Calculated properties

Formula, Symmetry, System, Theory, Calculated E_gap [eV]
P2WO8, P-3m1, -, HSE06, 3.09
Sr5CaO6, C2/m, "(010) surface plane, 5.4 Å thin film", vdW-DF3-opt2, 0.83
Ta5Nb2Ni6, R-3m, "(10-11) surface plane, 12.5 Å thin film", r2SCAN, 0.00
HgP2, P4_32_12, -, vdW-DF, 1.40
Hf3N2, R-3c, "(10-11) surface plane, 9.1 Å thin film", LDA, 0.00
In3NP2, Cmc2_1, "(110) surface plane, 7.7 Å thin film", HSE06, 1.83
La2AuGe, P4/mmm, "(110) surface plane, 7.7 Å thin film", HSE06, 0.00
SbSe2, C2/m, -, HSE06+D3, 1.25
Sc2Ge, P4/nmm, "(001) surface, 22.3 Å film", HSE03, 0.00
AuBi, P6_3/mmc, "(10-10) surface plane, 15.9 Å thin film", HSEsol, 0.00
MgSc2Pd4Sn, R-3m, "(11-20) surface plane, 9.1 Å thin film", HISS, 0.00
TiPt3, I4/mmm, -, HSE06, 0.00
Y3Sc2, C2/c, -, HSE06, 0.00
Co2Ag3Cu, P3m1, "(11-20) surface, 8.1 Å film", BEEF-vdW, 0.00
MoFe4, I4/m, "(110) surface, 9.0 Å film", PBEsol, 0.00
In2Te, -, "slab cut parallel to the (100) plane, ≈9 Å thick, In → Au substitution at the outermost In sites", HSEsol, 0.00
Ti2Cr2CN3, R-3m, -, HSE06, 0.00
Pd2CuIn, P3m1, "(11-20) surface plane, 5.8 Å thin film", HISS, 0.00
PdPt3Si8, C2/m, -, HSE06, 0.00
CdHg2S3, Imm2, "(010) surface plane, 12.4 Å thin film", vdW-DF3-opt2, 0.66
VSnS4, Pmn2_1, "two-dimensional crystal, 1-layer", HSE06+D3(BJ), 0.35
Y5HfP6, C2/m, "(010) surface, 5.9 Å film", r2SCAN+SOC, 0.00
Ba2GeNAs, P21/m, "(010) surface, 8.4 Å film", LDA, 0.43
Ca3Ag2, P4/mbm, "(101) surface plane, 11.4 Å thin film", HSE06, 0.00
CoCr2Te4, C2/m, "(001) surface plane, 11.6 Å thin film", HSE06, 0.00
KAlS2, C2/c, -, PBEsol, 3.39
Ti4CoIr3As4, P-43m, -, HSE06, 1.88
AuCrTe2, R-3m, "(10-10) surface plane, 5.7 Å thin film", HSE06, 0.00
HfCu2Al, P6_3/mmc, -, BEEF-vdW, 0.00
Mo2PtPd6, C2/m, "(100) surface plane, 11.0 Å thin film", TM, 0.00
CaMgGe, Pnma, "(100) surface plane, 11.1 Å thin film", HSE06, 0.42
BaSr2Sc2O6, I4/mmm, "(101) surface plane, 12.0 Å thin film", HSE06, 3.98